Calculated properties

Q: What does DFT-HSE06 give for a vacancy of O next to a vacancy of O in anatase TiO2 in I41/amd?
A: The pairing energy ((V_O-V_O)•••• from V_O•• + V_O••, positive means attraction) is -0.19 eV.